Calculated properties

bare MgO(100), C atom (bonded to N and 3 C; one of 2 alike) of intact adsorbed SiH2(NHtBu)2, coverage 0.71 per nm² by r2SCAN ΔSCF on r2SCAN+rVV10 geometries (remark: its lab check passed, but had no case like this) → EB(C 1s) (adsorbate-free surface E_vac = 0, calibrated to one experimental line) 290.56 eV
beta-gallium oxide (space group C2/m), Na(Ga) center, gallium site having 6 oxygen neighbours, mean distance 2.00 Å, excess of spin-up over spin-down worth 2 μB at charge +2 and 1 μB at charge +1 by DD-r2SCAN + one-dimensional multiphonon theory with HSE06 coupling (remark: the host also self-traps holes; from an extrapolated curve; the repulsion is overstated; such values missed their lab check badly, and real capture can be far faster) → hole capture cross-section σp at 300 K via direct multiphonon emission, defect charge q = +1 before capture 5.4e-20 cm²
dissociation step *CH3OH → *CH3 + *OH on the (0001) facet of Ti5Si3 terminated by both Si and Ti by harmonic transition-state theory on optB88-vdW//rev-vdW-DF2 (remark: the same calculation in rev-vdW-DF2 missed its lab check on barriers; the program warned about an electronic state) → decadic logarithm of the forward rate coefficient in s⁻¹ at 200 °C 6.9, decadic logarithm of the forward rate coefficient in s⁻¹ at 300 °C 8.0, decadic logarithm of the forward rate coefficient in s⁻¹ at 400 °C 8.8, log10 of the backward rate constant in site⁻¹ s⁻¹ at 300 °C and unit coverages -19.4, log10 of the reaction probability per gas-surface collision at 300 °C 0.0
luzonite-type Ga0.75Al0.25As, Mn(i) center, ordered alloy by r²SCAN (remark: a lower state may be missing) → N_unpaired (q = +2) 5, N_unpaired (q = +1) 4, N_unpaired (q = 0) 3, Mn local moment for q = +2 (PAW sphere) 4.12 μB, Mn local moment for q = +1 (PAW sphere) 3.69 μB, Mn local moment for q = 0 (PAW sphere) 3.13 μB
bare monoclinic HfO2(001) substrate, ordered monolayer of the thiol C6HF5S (R-SH → RS* + H*, R = pentafluorophenyl, H* on a surface anion) by BEEF-vdW on rev-vdW-DF2 geometries (remark: this kind of calculation missed its lab check; at one density or more, includes a rearrangement of the surface; at one density or more, the reference surface relaxed to a lower form) → surface coverage that minimizes the energy per molecule (out of 1.9, 2.53 and 3.79) 1.90 molecules/nm²
2H-MoS2 (P63/mmc) with Sb on 2.08% of the S sites (7.7×10²⁰ cm⁻³), bulk layered crystal, periodic array of neutral dopants, at the undoped r2SCAN+rVV10 lattice, no spin-orbit coupling by TASK on r2SCAN+rVV10 geometries (remark: the same calculation in HSE06 missed its lab check) → Drude optical mass parallel to c for the rigid valence bands of the undoped host with the same number of holes 1.02 m₀, hole optical effective mass perpendicular to c from the rigid bands of the pristine host at equal carrier density 0.748 m₀
amorphous Ga-Zn oxide (Ga:Zn = 5:1), H on metal at an O vacancy holding one H (charge +1) by HSE06 on r2SCAN geometries (remark: such values missed their lab check, which had only other elements; a learned potential made the glass; some sites include a lasting rearrangement of the glass) → mean abs(C_Q) of ²H over 3 sites coordinated by 1 Ga and 1 Zn 0.082 MHz
BP (F-43m) with 3.12% of the P atoms replaced by C (1.3×10²¹ cm⁻³), periodic dopants in the neutral charge state, lattice vectors of the r2SCAN-relaxed undoped host, spin-orbit effects omitted by LAK on r2SCAN geometries (remark: not checked against measurements) → E_VBM − EF (pristine host, rigid bands, equal hole concentration) 0.360 eV, rigid-band density of states at the Fermi level of the undoped host at the same hole concentration 5.9e+21 per eV per cm³